Crystal, Case, Method, Remark, log10 of the pseudo-first-order Eyring rate constant per bond in s⁻¹ at 80 °C and 1 mol/L etchant
aqueous-phase Ge–H bond breaking by F⁻ attack on a GeH(GeH3)2–H cluster representing germanium, "2 extra explicit H2O, [etchant] = 1 M, direct route, no adduct", LC-ωPBE-D3(BJ)/SMD//B3LYP-D4, this method missed its lab check; the change with temperature is unreliable; ωB97M-V's barriers for Ge and SiGe are far above those from measured etch rates, -13.9
OH⁻-mediated Sc–O bond scission in the Sc2O3 model cluster ScF2(H2O)-OSc(OH)2(H2O) in water, "1 M etchant, +3 explicit H2O, hydrolytic cleavage", r2SCAN-D4/SMD//B3LYP-D4, "this method missed its lab check; the change with temperature is unreliable; the metal has fewer neighbors than in many solids, so may react far more easily than its film; the metal may hold too few waters; ωB97M-V's barriers on metals are below measured ones; forms with a further bridge, which can be much lower, were left out", 5.8